BEEF-vdW run on SiBiSe3 (space group R-3) finished: calculated band-gap energy = 1.08 eV
optB88-vdW run on ZnGa2SiAs4 (space group I-42m) finished: calculated band-gap energy = 0.62 eV
HSE06 run on tetragonal Cu4As (space group I4/m, tetragonal), +2.4% axial strain along [110] at fixed cross-section finished: calculated band-gap energy = 0.00 eV
r²SCAN run on rhombohedral InGa4Sb5 (space group R3m, rhombohedral), (0001) biaxial strain, ε = +1.2% (remark: doubtful: the gap is so narrow that the bands may be crossed or inverted) finished: calculated band-gap energy = 0.07 eV
HSE06 run on Ba3Sc4O9 (space group R-3m) finished: calculated band-gap energy = 4.97 eV
mBJ run on O1-NiO2 finished: calculated band-gap energy = 2.41 eV
HSE06 run on monoclinic WInO4 (space group P2_1/c, monoclinic), -1.2% strain applied along the [100] axis finished: calculated band-gap energy = 0.00 eV
MS-PBEl run on cubic antiperovskite Ca3AuN, +2.4% axial strain along [001] at fixed cross-section finished: calculated band-gap energy = 0.00 eV
DD-RSH-CAM run on triclinic CsAlC2S3O3 (space group P1, triclinic) finished: calculated band-gap energy = 4.29 eV
HSE06 run on orthorhombic Li2CdGeSe2Te2 (space group Fmm2, orthorhombic), +2% biaxial (010) strain at constant perpendicular cell length finished: calculated band-gap energy = 1.39 eV
HISS+SOC run on orthorhombic CuGeTe (space group Pmn2_1, orthorhombic), at the lattice parameters of PdGeTe finished: calculated band-gap energy = 0.00 eV
WC run on cubic BaAgZn2 (space group Fm-3m, cubic) finished: calculated band-gap energy = 0.00 eV
HSE06 run on trigonal In2Ga4PAs5 (space group P3m1, trigonal) finished: calculated band-gap energy = 0.78 eV
LDA run on rhombohedral Cs3Li3Bi2 (space group R-3m, rhombohedral) finished: calculated band-gap energy = 0.77 eV
r²SCAN run on tetragonal MgAgZn (space group I4mm, tetragonal), at the lattice parameters of MgRhZn finished: calculated band-gap energy = 0.00 eV
optB88-vdW run on orthorhombic Zn2Cd3SSe4 (space group Imm2, orthorhombic), +1.5% biaxial (001) strain at constant perpendicular cell length finished: calculated band-gap energy = 0.63 eV